crystal; space group; system; functional; remark; result
Pd5PtSn8; P2/m; +2.4% shear strain between [001] and [010]; DFT (r2SCAN); -; "D(E) averaged from about 0.4 eV below to about 0.4 eV above EF 0.339 states/eV per atom; strain energy 1.556 meV atom⁻¹; shear component of the stress tensor 0.985 GPa"
Au4Ti; Pnma; (001) in-plane biaxial strain of -0.75%; DFT (PBEsol); -; "D(E) averaged from about 0.4 eV below to about 0.4 eV above EF 0.435 states/eV per atom; strain energy 1.675 meV atom⁻¹; mean biaxial stress (tension positive) -2.126 GPa"
Nb3PtS8; P-3m1; -; vdW-DF2; -; D(E) averaged from about 0.4 eV below to about 0.4 eV above EF 0.515 states/eV per atom
FeHfPd6; P4/mmm; -; hybrid DFT (HSE06); "not the ground state; doubtful: the average over energy may be far from the value at the Fermi level itself, and can even change the other way"; D(E) averaged from about 0.4 eV below to about 0.4 eV above EF 0.249 states/eV per atom
Al5MnOs6; Cmmm; -; DFT (r2SCAN); -; "D(E) averaged from about 0.4 eV below to about 0.4 eV above EF 0.544 states/eV per atom; degree of spin polarisation around EF 2.54 %; maximum site-projected spin moment 2.693 μ_B"
Ag12In3Ni; P4/mmm; uniaxial [001] strain of -1.2%; DFT (PBEsol); -; "D(E) averaged from about 0.4 eV below to about 0.4 eV above EF 0.359 states/eV per atom; strain energy 0.277 meV atom⁻¹; uniaxial tensile stress (negative in compression) -0.456 GPa"
O8RuSb2Ti; Amm2; fixed TiRuBi2O8 cell; DFT (r2SCAN); -; D(E) averaged from about 0.4 eV below to about 0.4 eV above EF 0.382 states/eV per atom
Cl6FeMg; R-3; NSP calculation; SOGGA; -; D(E) averaged from about 0.4 eV below to about 0.4 eV above EF 0.877 states/eV per atom
CdHf4Pt4Zn3; P-1; (010) in-plane biaxial strain of -1.2%; AM05; -; D(E) averaged from about 0.4 eV below to about 0.4 eV above EF 0.403 states/eV per atom
Mo3Nb4W; I4/mmm; I4/mmm ordering, 50% unlike pairs; DFT (PBEsol); -; "D(E) averaged from about 0.4 eV below to about 0.4 eV above EF 0.676 states/eV per atom; energy relative to the ordered P4/mmm structure 0.874 meV atom⁻¹"
Fe11Ir4Mn; Pm-3m; (001) in-plane biaxial strain of +1.6%; DFT (PBEsol); -; "D(E) averaged from about 0.4 eV below to about 0.4 eV above EF 0.993 states/eV per atom; degree of spin polarisation around EF 8.50 %; maximum site-projected spin moment 2.602 μ_B; strain energy 5.072 meV atom⁻¹; mean biaxial stress (tension positive) 4.270 GPa"
Sn9Si2C; P3m1; -; LAK; -; D(E) averaged from about 0.4 eV below to about 0.4 eV above EF 0.162 states/eV per atom
Se8TaW3; Imm2; uniaxial [100] strain of +0.5%; r2SCAN+D3(BJ); -; "D(E) averaged from about 0.4 eV below to about 0.4 eV above EF 0.252 states/eV per atom; strain energy 0.252 meV atom⁻¹; uniaxial tensile stress (negative in compression) 0.892 GPa"
Cr5CuSe8; F-43m; -; PBEsol+SOC; -; "D(E) averaged from about 0.4 eV below to about 0.4 eV above EF 0.304 states/eV per atom; maximum site-projected spin moment 3.300 μ_B; magnitude of the largest atomic orbital magnetic moment 0.011 μ_B"
IrO4W; I4_1md; uniaxial [100] strain of +0.8%; DFT (PBEsol); -; "D(E) averaged from about 0.4 eV below to about 0.4 eV above EF 0.502 states/eV per atom; strain energy 0.521 meV atom⁻¹; uniaxial tensile stress (negative in compression) 2.079 GPa"
GdSn3; P4/mmm; -; DFT (PBEsol); -; "D(E) averaged from about 0.4 eV below to about 0.4 eV above EF 0.865 states/eV per atom; maximum site-projected spin moment 6.957 μ_B"
FeNTi; P4/nmm; up-up-down-down magnetic structure; AM05; -; "D(E) averaged from about 0.4 eV below to about 0.4 eV above EF 0.760 states/eV per atom; maximum site-projected spin moment 1.765 μ_B; total energy with respect to the ferromagnetically initialised state 122.1 meV per Fe atom"
Hf4NiPd7Zn4; P-43m; -; DFT (r2SCAN); -; D(E) averaged from about 0.4 eV below to about 0.4 eV above EF 0.530 states/eV per atom
MgZr2Pt9; P4/mmm; on the lattice of MgTi2Pt9; SOGGA; -; D(E) averaged from about 0.4 eV below to about 0.4 eV above EF 0.472 states/eV per atom
Al4Fe3; C2/m; -; DFT (PBEsol); -; "D(E) averaged from about 0.4 eV below to about 0.4 eV above EF 0.717 states/eV per atom; maximum site-projected spin moment 1.463 μ_B"
MgCdB4; Pmma; -; DFT (r2SCAN); -; "D(E) averaged from about 0.4 eV below to about 0.4 eV above EF 0.215 states/eV per atom; energy relative to the ordered Pmmm structure 6.091 meV atom⁻¹"
AsMoP; Pca2_1; (001) in-plane biaxial strain of -1%; DFT (PBEsol); -; "D(E) averaged from about 0.4 eV below to about 0.4 eV above EF 0.236 states/eV per atom; strain energy 3.283 meV atom⁻¹; mean biaxial stress (tension positive) -3.465 GPa"
CrIr2Ni9; P4/mmm; -; DFT (LDA); -; "D(E) averaged from about 0.4 eV below to about 0.4 eV above EF 1.716 states/eV per atom; degree of spin polarisation around EF 12.87 %; maximum site-projected spin moment 2.042 μ_B"
Hf2STe3; C2/m; -; rev-vdW-DF2; -; D(E) averaged from about 0.4 eV below to about 0.4 eV above EF 0.245 states/eV per atom